Computed values

With r2SCAN, we obtain for a substitutional Na impurity at the Al site (Na_{Al}) in rhombohedral LaAlO3 (site fraction 1/8) a lattice parameter along the a axis of 5.448 Å, a c of 13.16 Å, an average distance from the dopant site to its 6 nearest neighbors of 2.108 Å and a relative change in volume per atom of 3.354 %.
Calculations on a substitutional Pb impurity at the Sn site (Pb_{Sn}) (site 7 of 8) in ordered Sn0.5Ge0.1875Si0.3125 (Pm) (site fraction 1/16) with PET-MAD-S 1.6 (machine-learned potential) yield an energy of substitution of 0.4 eV.
Calculations on the (10-10) face of Hf2ZrC2N (P-3m1) (film 8.4 angstroms in thickness) with r2SCAN yield a workfunction of 4.5 eV.
With rev-vdW-DF2, we obtain for the (100) face of TaWMo (Fmm2) (film 7.9 angstroms in thickness) a DOS within ~0.2 eV of E_F of 0.995 states/eV per atom.
Calculations on Zr substituting for Ta (site 2 of 4) in Ta4V5WC5 (P3m1) (25% Zr) with PBEsol yield a DOS within ~0.4 eV of E_F of 0.554 states/eV per atom.
With MS0, we obtain for neutral interstitial Y (Y_{i}) in LaYSc6 (P-6m2) (relative to the pure elements, supercell of 24 atoms) (remark: doubtful: it includes the strain energy of another functional's geometry) an E_form of 1.7 eV.
With r²SCAN+D3(BJ), we obtain for a substitutional Br impurity at the Te site (Br_{Te}) (site 4 of 4) in a sheet of ZrTiSe2Te2 (site fraction 1/12) an energy of substitution of -1.3 eV.
Calculations on a substitutional Li impurity at the Si site (Li_{Si}) in TiSi2 (P3212) (site fraction 1/18) with HSE06 yield a DOS within ~0.4 eV of E_F of 0.349 states/eV per atom.